Simulation summary

At the ωB97X-D3(BJ) level, gaseous RhH(PF3)⁺ (doublet, cation of: hydrido(trifluorophosphine)rhodium) shows a zero-point energy of 0.499 eV, a lowest harmonic wavenumber of 145 cm-1 and a highest harmonic wavenumber of 2278 cm-1. According to ωB97X-D3(BJ), gaseous AsMe2⁻ (singlet, anion of: dimethylarsenic) has a zero-point energy of 1.961 eV. At the ωB97X-D3(BJ) level, gaseous Ta(NtBu)(NEtMe)2 (name: (tert-butylimido)bis(ethylmethylamido)tantalum) shows a zero-point energy of 9.494 eV. According to ωB97X-D3(BJ), gaseous ScCl3(NCMe) (name: (acetonitrile)trichloroscandium) has a zero-point energy of 1.393 eV. According to ωB97X-D3(BJ), gaseous Ge(OAc)2⁺ (doublet, cation of: bis(acetato)germanium) has a zero-point energy of 2.827 eV. According to ωB97X-D3(BJ), gaseous [(GaI3)2]⁻ (doublet, rearranged, anion of: gallium triiodide dimer) has a zero-point energy of 0.131 eV, a lowest harmonic wavenumber of 17 cm-1 and a highest harmonic wavenumber of 278 cm-1. At the ωB97X-D3(BJ) level, gaseous GeCl2(NH2)⁻ (singlet, anion of: amidodichlorogermanium) shows a zero-point energy of 0.748 eV, a lowest harmonic wavenumber of 107 cm-1 and a highest harmonic wavenumber of 3604 cm-1. At the ωB97X-D3(BJ) level, gaseous GaBr3 (name: gallium tribromide) shows a zero-point energy of 0.078 eV. According to ωB97X-D3(BJ), gaseous Ru(C6H6)(cod) (name: (benzene)(1,5-cyclooctadiene)ruthenium) has a zero-point energy of 7.850 eV. According to ωB97X-D3(BJ), gaseous NbFCl⁻ (triplet, anion of: chlorofluoroniobium) (remark: a ground state's spin is unsure) has a zero-point energy of 0.064 eV. According to ωB97X-D3(BJ), gaseous SbF3⁻ (doublet, anion of: antimony trifluoride) has a zero-point energy of 0.117 eV. According to ωB97X-D3(BJ), gaseous RuCl2(NH2)⁻ (triplet, anion of: amidodichlororuthenium) has a zero-point energy of 0.745 eV, a lowest harmonic wavenumber of 78 cm-1 and a highest harmonic wavenumber of 3637 cm-1. According to ωB97X-D3(BJ), gaseous B(OMe)2⁺ (singlet, cation of: dimethoxoboron) has a zero-point energy of 2.420 eV. At the ωB97X-D3(BJ) level, gaseous GeH2Cl⁻ (singlet, anion of: chlorogermyl radical) shows a zero-point energy of 0.382 eV. At the ωB97X-D3(BJ) level, gaseous SiMe3(tBu)⁺ (doublet, cation of: (tert-butyl)trimethylsilane) shows a zero-point energy of 6.327 eV. According to ωB97X-D3(BJ), gaseous BH(NEtMe)⁺ (singlet, cation of: (ethylmethylamido)hydridoboron) has a zero-point energy of 3.359 eV. According to ωB97X-D3(BJ), gaseous AlCl(OH)2⁻ (doublet, anion of: chlorodihydroxoaluminium) has a zero-point energy of 0.751 eV, a lowest harmonic wavenumber of 135 cm-1 and a highest harmonic wavenumber of 3922 cm-1. According to ωB97X-D3(BJ), gaseous SnF4(SMe2) (name: (dimethyl sulfide)tetrafluorotin) has a zero-point energy of 2.365 eV. At the ωB97X-D3(BJ) level, gaseous Sc(MeCp)3⁺ (doublet, cation of: tris(methylcyclopentadienyl)scandium) shows a zero-point energy of 9.227 eV. According to ωB97X-D3(BJ), gaseous Mo(iPrCp)⁻ (septet, anion of: (isopropylcyclopentadienyl)molybdenum) has a zero-point energy of 4.538 eV. According to ωB97X-D3(BJ), gaseous Ru(C2H4)(CO)2⁻ (doublet, anion of: dicarbonyl(ethylene)ruthenium) has a zero-point energy of 1.858 eV. At the ωB97X-D3(BJ) level, gaseous TiCpBr3⁺ (doublet, cation of: tribromo(cyclopentadienyl)titanium) shows a zero-point energy of 2.426 eV. At the ωB97X-D3(BJ) level, gaseous TeH(NMe2)⁺ (doublet, cation of: (dimethylamido)hydridotellurium) shows a zero-point energy of 2.431 eV. At the ωB97X-D3(BJ) level, gaseous MgH2⁻ (doublet, anion of: magnesium dihydride) (remark: the ion is at best metastable) shows a zero-point energy of 0.199 eV.